HfZrO4 (space group Pc), Al(Zr)-Ti(Hf), polar orthorhombic phase, Hf and Zr in alternate (001) planes, charge 0, spin 1/2, about C1 symmetry, nucleus: Zr with 7 O at 2.03 to 2.30 Å, 3.69 Å from the atom with the most spin | DD-PBE0 on HSE06 geometries (remark: a lower, rearranged state exists) | net spin on the atom (in its Voronoi cell) -0.001 electrons
Be/Hf co-doped rocksalt AlN with 25% Be and 25% Hf on the cation sites, stress-free, one quasi-random Al24Be12Hf12N48 cell | r2SCAN+rVV10 | mean Bader charge of Al 2.53 e | mean Bader charge of Hf 2.42 e | mean Bader charge of Be 1.73 e | mean Bader charge of N -2.30 e
single Co adatom on Cu(111) with 0.25 ML Pt substituted into the top layer | r2SCAN+rVV10 (remark: the added element's arrangement is assumed) | distance to the nearest Cu atom (at its lowest site) 2.39 Å | height above the clean surface's outermost atom (at its lowest site) 1.87 Å | Bader charge (at its lowest site) 0.35 e | magnitude of its Hirshfeld spin moment (at its lowest site) 2.23 μB
C (space group Fd-3m), S(C)-C(i), charge +2 | r²SCAN (remark: such values missed their lab check; one k-point can split like atoms by about 0.3 eV) | initial-state C 1s binding-energy shift from the perfect crystal (one atom 2.2 Å from the defect's centre) 1.79 eV | initial-state C 1s binding-energy shift from the perfect crystal (one atom 2.3 Å from the defect's centre, the lower in value of 2 sorts there) 1.38 eV | initial-state C 1s binding-energy shift from the perfect crystal (one atom 2.3 Å from the defect's centre, the higher in value of 2 sorts there) 2.01 eV | initial-state C 1s binding-energy shift from the perfect crystal (one atom 2.4 Å from the defect's centre) 2.01 eV | initial-state C 1s binding-energy shift from the perfect crystal (one atom 2.5 Å from the defect's centre, the lower in value of 2 sorts there) 1.60 eV | initial-state C 1s binding-energy shift from the perfect crystal (one atom 2.5 Å from the defect's centre, the higher in value of 2 sorts there) 1.72 eV
clean, 2×1-reconstructed (001) face of silicon, band of the twist of SiH2 bonded to Cl and Ge (one mode per cell) at the reacting site after the step SiH3Cl(g) → SiH2Cl* + H* (at the two atoms of one dimer (bare Si and bare Ge)), 2.4 nm² cell | r2SCAN+rVV10 (remark: the product may have lower forms) | harmonic wavenumber 678 cm-1 | harmonic wavenumber with D in place of H 488 cm-1
strontium substituting for lead at the 180-degree domain wall on (110) in tetragonal PbTiO3, with a and b clamped to SrTiO3, charge 0, defect at (0, 0, 0) of the non-polar parent's cell, one defect per 91 Å² of wall | LDA on r2SCAN+rVV10 geometries (remark: not checked against measurements; may not be converged with the cell's length) | barrier for the wall to step through the defect (easier direction) 0.309 eV | barrier for the wall to step through the defect (harder direction) 0.311 eV | highest overall climb for the wall to pass the defect (easier direction) 0.456 eV | highest overall climb for the wall to pass the defect (harder direction) 0.457 eV | barrier for the same area of wall without the defect 0.373 eV
aqueous oxidation of the Si-H bond of Si(OH)3-H by peracetic acid with HF, 3 further explicit waters, etchant at 1 mol/L, its parts already together, multistep oxidation | ωB97M-V/SMD//B3LYP-D4 (remark: this method missed its lab check; the change with temperature is unreliable) | Gibbs energy barrier at 80 °C (largest rise from the reactants or any minimum reached first) 114.5 kJ/mol | log10 of the Eyring rate per bond in s⁻¹ (80 °C, 1 mol/L of preassociated etchant) -4.1
wurtzite AlN (space group P6_3mc), Li(Al)-H(i), charge 0, spin 1/2, about Cs symmetry, nucleus: Al with 4 N at 1.88 to 1.90 Å, 4.63 Å from the atom with the most spin, mean of 2 alike | HSE (remark: the isotropic part lacks core polarization) | principal ²⁷Al hyperfine value (smallest in size) -1.30 MHz | principal ²⁷Al hyperfine value (middle in size) -1.31 MHz | principal ²⁷Al hyperfine value (largest in size) 2.31 MHz
4H-SiC(0001) with one OH on every top-layer Si atom, ordered monolayer of the silanetriol C12H12O3Si (O-H* + R-Si(OH)3 → O-Si(OH)2R* + H2O, R = biphenyl-4-yl), 3.49 molecules per nm², 2 per cell | optB88-vdW on rev-vdW-DF2 geometries (remark: not checked against measurements; on the hexagonally stacked one of this polytype's two terraces; the silanes aren't cross-linked) | reaction energy per molecule (from the uncoated surface and the gas, negative if favourable) -1.31 eV
anatase TiO2 (space group I41/amd), Co on Ti's site, charge +1, spin 1, about Cs symmetry, nucleus: O with 3 Ti at 1.92 to 1.99 Å, 4.22 Å from the atom with the most spin, mean of 2 alike | r2SCAN on HSE06 geometries (remark: a lower, rearranged state exists; in a test radical the isotropic part was over 25% off the all-electron value) | isotropic ¹⁷O hyperfine coupling a -3.39 MHz | axial ¹⁷O hyperfine coupling b (A∥ = a + 2b) -2.59 MHz
monoclinic HfO2 (space group P21/c), Lu on Hf's site next to Y on Hf's site, charge -1, spin 1/2, about C1 symmetry, nucleus: Y with 7 O at 2.17 to 2.34 Å, part of the defect, 2.34 Å from the atom with the most spin | r2SCAN on HSE06 geometries (remark: this charge is never the stable one; the isotropic part lacks core polarization) | isotropic ⁸⁹Y hyperfine coupling a 3.91 MHz | axial ⁸⁹Y hyperfine coupling b (A∥ = a + 2b) 0.16 MHz
amorphous InGaO_x (In/Ga = 1/5), O atom (bonded to 1 In and 2 Ga; 3.37 Å from the defect) at interstitial H (charge -1; as H on metal; nearest metals Ga at 1.6 Å, In at 2.3 Å, Ga at 3.0 Å, In at 3.1 Å and Ga at 3.2 Å) | LAK on r2SCAN geometries (remark: such values missed their lab check; a learned potential made the glass; usually not the lowest form at this charge) | quadrupole coupling C_Q of ¹⁷O 4.80 MHz
InGaZnO4 (space group P2/m), Mg on Zn's site next to N on O's site, with its cations ordered, on the O site with 2 Ga + 2 Zn neighbours at a mean 1.99 Å, net spin 2 μB at charge +3 and 1 μB at charge +2, in a metastable form at charge +3 | r2SCAN + one-dimensional multiphonon theory with HSE06 coupling (remark: one charge is never the lowest (negative U); the pair isn't bound at some charges; one charge would lose its carrier to a band; from an extrapolated curve; other routes probably dominate; depends on where the coupling is taken; such values missed their lab check badly, and real capture can be far faster) | direct multiphonon capture cross-section at 300 K (electron capture at charge +3) 9.5e-15 cm²
Al3Sc (space group Pm-3m), random substitution of aluminum by iridium, 12.0 per 100 lattice sites, or 16% of the Al sites, atoms at rest, averaged over directions | LDA + Kubo-Greenwood on PBEsol geometries | residual resistivity 129 μΩ cm | residual resistivity per defect concentration 11 μΩ cm per % of sites
amorphous In-Ga-Zn oxide (In:Ga:Zn = 3:2:1), H atom (of a hydroxyl; nearest O at 0.992 and 1.71 Å; its O has In at 2.17 Å (which has 6 O), In at 2.19 Å (6 O), In at 2.34 Å (5 O)) at interstitial H (charge -1; as a hydroxyl; nearest metals In at 2.5 Å, In at 2.6 Å, Ga at 2.6 Å, In at 2.6 Å and In at 2.8 Å) | LAK on r2SCAN geometries (remark: such values missed their lab check, which had only other elements; a learned potential made the glass; it may ionize in a larger cell; metals trap two of the electrons, and in HSE06 such forms are almost never as stable as charge +1) | quadrupole coupling C_Q of ²H 0.205 MHz | field-gradient asymmetry η 0.06
SiO2(101) (α-cristobalite, 4.9 single silanols/nm²), band of the bend of OH bonded to Si (mixed with the Si-O stretch of OH bonded to Si; motion of the slab's own bonds; 2 modes per cell) at the reacting site before the step O-H* + SiMe3(NMe2) → O-SiMe3* + HNMe2, 1.6 nm² cell | GGA-PBEsol (remark: not checked against measurements; rough, from few k-points) | infrared intensity (per cell, summed over both in-plane directions) 190 km/mol
gas-phase dissociation Zr(SiH3)(NMe2)3 → Zr(NMe2)3 + SiH3 | ωB97M-V//ωB97X-D3(BJ) (remark: not checked against measurements) | bond dissociation energy at 0 K 2.93 eV
shorted parallel-plate capacitor made of (0001)-oriented WZ Al0.67Sc0.33N and (111)-oriented, titanium-terminated TiN electrodes, 8 cation planes thick, ordered alloy with zigzag chains of the rarer cation, rock-salt TiN strained to fit the film, single domain, with 1/3 O added for each outermost cation at its top interface, polarized away from the top interface | RPBE on r2SCAN+rVV10 geometries (remark: the same calculation in HSE06 missed its lab check; the electrode is strained by up to 5.6%; an interface reacted; sensitive to spin; carriers spilled into the film in r2SCAN+rVV10, so barriers and fields reflect a pinned band edge, not the interface) | electron barrier (interface that the polarization points away from) -0.24 eV | electron barrier (interface that the polarization points toward) 1.67 eV | hole barrier (interface that the polarization points away from) 3.34 eV | hole barrier (interface that the polarization points toward) 1.44 eV
thermal ALD of Ir on Ir(111) from Ir(cod)Cp, then chd, doses: 10 Pa for 2 s then 100 Pa for 10 s, with 5 s purges, chd: 1,3-cyclohexadiene, cod: 1,5-cyclooctadiene | a mean-field microkinetic model on optB88-vdW//rev-vdW-DF2 (worse than guessing on published processes) (remark: this model missed its lab check; the model has no sink for the precursor's carbon, so any that stays limits growth; no growth of Ir; that may be false, as this functional puts deposition too far uphill) | net Ir growth per cycle (200 °C) 0.00 atoms/nm²
Re3 cluster adsorbed on clean RuAl(110), lowest heaped or upright form | GGA-PBEsol | shortest Re-Re distance within the cluster 2.30 Å | shortest distance to a surface Ru atom 2.41 Å | net Bader charge on the cluster -0.43 e | net Hirshfeld spin moment on the cluster 0.7 μB | adhesion energy against the free cluster frozen in this shape (positive if bound) 10.92 eV
B3 AlAs, B(Al), neutral | HSE06 (partly with r2SCAN force constants) + T-matrix (remark: not checked against measurements) | lowest resonant phonon-scattering frequency (sharp or broad, from the scattering phase shifts) 4.5 THz
N(CH3)2 dissociation step Mo((CH3)3CN)2(N(CH3)2)2* → Mo((CH3)3CN)2(N(CH3)2)* + N(CH3)2* on Mo(110), CH3 precoverage 5.7 nm⁻², 1.75 nm² cell | harmonic transition-state theory on rev-vdW-DF2 (remark: this method missed its lab check on clean surfaces' barriers; the saddle has no imaginary mode on a rigid slab; getting through the layer probably has a higher barrier; may be too fast, as any rise to the separated fragments isn't counted) | log10 of the forward rate constant in s⁻¹ (200 °C) -0.1 | log10 of the forward rate constant in s⁻¹ (300 °C) 0.9 | log10 of the forward rate constant in s⁻¹ (400 °C) 1.6 | log10 of the reaction probability per collision from the gas (300 °C, if the layer doesn't block it) -11.3
clean Co(0001), ordered monolayer of the phosphonic acid C18H39O3P (R-PO(OH)2 → RPO3* + H2, R = octadecyl), 3.17 molecules per nm², 1 per cell | optB88-vdW on rev-vdW-DF2 geometries (remark: not checked against measurements; noisy by about 0.05 eV) | work function of the uncoated surface 5.23 eV
a-Hf2Si2O5N2, reaction Si-O + NH3 → Si-NH2 + H-O of one molecule with one Si-O bond, at one 1.6 Å bond picked as typical, with the attacked Si bonded to 2 O and 2 N, and the leaving O to 1 Si and 2 Hf at angles of 94° and 154° to the bond | r2SCAN on r2SCAN+rVV10 geometries (remark: the same calculation in r2SCAN+rVV10 missed its lab check on reaction energies; a learned potential made the glass; other bonds change too; the search is unsure in glasses with a metal) | reaction energy (from the free gas and the empty glass, negative if favourable) 1.17 eV